Calculated properties

intermetallic TaIrCo2 (space group P4/mmm, No. 123) / DFT-PBEsol / D(E) averaged from about 0.2 eV below to about 0.2 eV above EF: 0.822 states/eV per atom / mean Fermi speed: 3.054 10⁵ m/s
WVSe4 (tungsten vanadium selenide) (space group P-6m2, No. 187) / LAK / D(E) averaged from about 0.2 eV below to about 0.2 eV above EF: 0.090 states/eV per atom / degree of spin polarisation around EF: -43.43 % / maximum local spin moment: 1.105 μ_B
MoTeC2Se2 (space group P2/m) / DFT-PBE / D(E) averaged from about 0.2 eV below to about 0.2 eV above EF: 0.328 states/eV per atom
intermetallic TiTa2W2Cr (space group C2/m, No. 12), [100] axis strained uniaxially by +2.4% / r2SCAN+rVV10 / D(E) averaged from about 0.2 eV below to about 0.2 eV above EF: 0.397 states/eV per atom
WCo2Al (space group P4/mmm) / DFT-PBE / D(E) averaged from about 0.2 eV below to about 0.2 eV above EF: 0.476 states/eV per atom / mean Fermi speed: 3.874 10⁵ m/s / GH: 138.6 GPa / modulus of elasticity (Hill average): 345.7 GPa / C11: 446.1 GPa / C12: 103.5 GPa
titanium mononitride / DFT-PBE / D(E) averaged from about 0.2 eV below to about 0.2 eV above EF: 0.424 states/eV per atom
RuCoSi2 (space group P4/mmm) / DFT-PBEsol / D(E) averaged from about 0.2 eV below to about 0.2 eV above EF: 0.457 states/eV per atom / mean Fermi speed: 3.888 10⁵ m/s
W3Re (space group R-3m) / DFT (r2SCAN) / D(E) averaged from about 0.2 eV below to about 0.2 eV above EF: 0.644 states/eV per atom / mean Fermi speed: 6.937 10⁵ m/s